| formula | space group | method | calculated E$_{g}$ (direct) [eV] |
|---|---|---|---|
| AlB$_{3}$N$_{2}$As$_{2}$ | Pmm2 | HSE06+D3 | 0.449 |